## TlWAsO6 (Ima2, orthorhombic)
r²SCAN + SOC results
valence-band spin-splitting energy: 5 meV
valence-band spin-splitting constant: 0.11 eV Å
energy separation of the spin-split conduction bands: 16 meV
linear spin-splitting coefficient of the conduction band: 0.20 eV Å

## Ag2BO2F (Cmcm)
r²SCAN + SOC results
valence-band spin-splitting energy: 0.00 meV
valence-band spin-splitting constant: 0.00 eV Å
energy separation of the spin-split conduction bands: 0.00 meV
linear spin-splitting coefficient of the conduction band: 0.00 eV Å

## C12H6Br4 (C2/c, monoclinic)
r²SCAN + SOC results
valence-band spin-splitting energy: 0.00 meV
valence-band spin-splitting constant: 0.00 eV Å
energy separation of the spin-split conduction bands: 0.00 meV
linear spin-splitting coefficient of the conduction band: 0.00 eV Å

## RbCON4H (P-1, triclinic)
r²SCAN + SOC results
valence-band spin-splitting energy: 0.00 meV
valence-band spin-splitting constant: 0.00 eV Å
energy separation of the spin-split conduction bands: 0.00 meV
linear spin-splitting coefficient of the conduction band: 0.00 eV Å

## ZrTiNi2Sn2 (Pm)
r²SCAN + SOC results
valence-band spin-splitting energy: 0.00 meV
energy separation of the spin-split conduction bands: 0.00 meV
linear spin-splitting coefficient of the conduction band: 0.17 eV Å

## CsPbInBr6 (P312)
r²SCAN + SOC results
valence-band spin-splitting energy: 90 meV
energy separation of the spin-split conduction bands: 0.00 meV

## RbSeH·H2O (Cmc21)
r²SCAN + SOC results
valence-band spin-splitting energy: 0.00 meV
valence-band spin-splitting constant: 0.05 eV Å
energy separation of the spin-split conduction bands: 0.00 meV
linear spin-splitting coefficient of the conduction band: 0.05 eV Å

## Sr2Bi2O5 (Pnma, orthorhombic)
r²SCAN + SOC results
valence-band spin-splitting energy: 0.00 meV
valence-band spin-splitting constant: 0.00 eV Å
energy separation of the spin-split conduction bands: 0.00 meV
linear spin-splitting coefficient of the conduction band: 0.00 eV Å

## Li4GeSe4 (Cmcm, orthorhombic)
r²SCAN + SOC results
valence-band spin-splitting energy: 0.00 meV
valence-band spin-splitting constant: 0.00 eV Å
energy separation of the spin-split conduction bands: 0.00 meV
linear spin-splitting coefficient of the conduction band: 0.00 eV Å

## Na2Y2B2TeO10 (P21/c, monoclinic)
r²SCAN + SOC results
valence-band spin-splitting energy: 0.00 meV
valence-band spin-splitting constant: 0.00 eV Å
energy separation of the spin-split conduction bands: 0.00 meV
linear spin-splitting coefficient of the conduction band: 0.00 eV Å

## La2MoO6 (I-42m)
r²SCAN + SOC results
valence-band spin-splitting energy: 0.00 meV
energy separation of the spin-split conduction bands: 0.00 meV

## Rb5SbO4F2 (Amm2)
r²SCAN + SOC results
valence-band spin-splitting energy: 0.00 meV
energy separation of the spin-split conduction bands: 0.00 meV

## Sc(HCO2)3 (R-3c)
r²SCAN + SOC results
valence-band spin-splitting energy: 0.00 meV
valence-band spin-splitting constant: 0.00 eV Å
energy separation of the spin-split conduction bands: 0.00 meV
linear spin-splitting coefficient of the conduction band: 0.00 eV Å

## cryolite-type Na3ScCl6
r²SCAN + SOC results
valence-band spin-splitting energy: 0.00 meV
valence-band spin-splitting constant: 0.00 eV Å
energy separation of the spin-split conduction bands: 0.00 meV
linear spin-splitting coefficient of the conduction band: 0.00 eV Å

## K4(H3PO4)(HSO4)2(SO4) (P1)
r²SCAN + SOC results
valence-band spin-splitting energy: 0.00 meV
energy separation of the spin-split conduction bands: 0.00 meV

## Sr2LaPaAs4 (P2/m, monoclinic)
r²SCAN + SOC results
valence-band spin-splitting energy: 0.00 meV
valence-band spin-splitting constant: 0.00 eV Å
energy separation of the spin-split conduction bands: 0.00 meV
linear spin-splitting coefficient of the conduction band: 0.00 eV Å

## calcium diselenite (CaSe2O5) (Pbca, orthorhombic)
r²SCAN + SOC results
valence-band spin-splitting energy: 0.00 meV
valence-band spin-splitting constant: 0.00 eV Å
energy separation of the spin-split conduction bands: 0.00 meV
linear spin-splitting coefficient of the conduction band: 0.00 eV Å

## Rb2PoBr2Cl4 (I4/m, tetragonal)
r²SCAN + SOC results
valence-band spin-splitting energy: 0.00 meV
valence-band spin-splitting constant: 0.00 eV Å
energy separation of the spin-split conduction bands: 0.00 meV
linear spin-splitting coefficient of the conduction band: 0.00 eV Å

## AgMnO4 (P21/c)
r²SCAN + SOC results
valence-band spin-splitting energy: 0.00 meV
valence-band spin-splitting constant: 0.00 eV Å
energy separation of the spin-split conduction bands: 0.00 meV
linear spin-splitting coefficient of the conduction band: 0.00 eV Å

## Ba8ZrTi7O24 (I4mm)
r²SCAN + SOC results
valence-band spin-splitting energy: 0.00 meV
energy separation of the spin-split conduction bands: 0.00 meV

## Zr2BrCl3 (P-6m2, hexagonal)
r²SCAN + SOC results
valence-band spin-splitting energy: 59 meV
energy separation of the spin-split conduction bands: 7 meV

## Cs2LiGaAs2 (Ibam, orthorhombic)
r²SCAN + SOC results
valence-band spin-splitting energy: 0.00 meV
valence-band spin-splitting constant: 0.00 eV Å
energy separation of the spin-split conduction bands: 0.00 meV
linear spin-splitting coefficient of the conduction band: 0.00 eV Å

## olivine-type LiScSiO4
r²SCAN + SOC results
valence-band spin-splitting energy: 0.00 meV
valence-band spin-splitting constant: 0.00 eV Å
energy separation of the spin-split conduction bands: 0.00 meV
linear spin-splitting coefficient of the conduction band: 0.00 eV Å

## C8H8Br2 (P21/c, monoclinic)
r²SCAN + SOC results
valence-band spin-splitting energy: 0.00 meV
valence-band spin-splitting constant: 0.00 eV Å
energy separation of the spin-split conduction bands: 0.00 meV
linear spin-splitting coefficient of the conduction band: 0.00 eV Å

## C10H23NOZn (P-1, triclinic)
r²SCAN + SOC results
valence-band spin-splitting energy: 0.00 meV
valence-band spin-splitting constant: 0.00 eV Å
energy separation of the spin-split conduction bands: 0.00 meV
linear spin-splitting coefficient of the conduction band: 0.00 eV Å

## K2TlGaBr4 (P2/m, monoclinic)
r²SCAN + SOC results
valence-band spin-splitting energy: 0.00 meV
valence-band spin-splitting constant: 0.00 eV Å
energy separation of the spin-split conduction bands: 0.00 meV
linear spin-splitting coefficient of the conduction band: 0.00 eV Å

## Cs6AlAs3 (P21/m, monoclinic)
r²SCAN + SOC results
valence-band spin-splitting energy: 0.00 meV
valence-band spin-splitting constant: 0.00 eV Å
energy separation of the spin-split conduction bands: 0.00 meV
linear spin-splitting coefficient of the conduction band: 0.00 eV Å

## Cs2CdSnF6 (P4/mmm, tetragonal)
r²SCAN + SOC results
valence-band spin-splitting energy: 0.00 meV
valence-band spin-splitting constant: 0.00 eV Å
energy separation of the spin-split conduction bands: 0.00 meV
linear spin-splitting coefficient of the conduction band: 0.00 eV Å

## gallium dichloride (GaCl2) (Pnna, orthorhombic)
r²SCAN + SOC results
valence-band spin-splitting energy: 0.00 meV
valence-band spin-splitting constant: 0.00 eV Å
energy separation of the spin-split conduction bands: 0.00 meV
linear spin-splitting coefficient of the conduction band: 0.00 eV Å

## C17H14ClNO5 (P-1, triclinic)
r²SCAN + SOC results
valence-band spin-splitting energy: 0.00 meV
valence-band spin-splitting constant: 0.00 eV Å
energy separation of the spin-split conduction bands: 0.00 meV
linear spin-splitting coefficient of the conduction band: 0.00 eV Å

## RhAsS (P213)
r²SCAN + SOC results
valence-band spin-splitting energy: 57 meV
energy separation of the spin-split conduction bands: 22 meV

## Ag8Cr3O12I2 (P63/m, hexagonal)
r²SCAN + SOC results
valence-band spin-splitting energy: 0.00 meV
valence-band spin-splitting constant: 0.00 eV Å
energy separation of the spin-split conduction bands: 0.00 meV
linear spin-splitting coefficient of the conduction band: 0.00 eV Å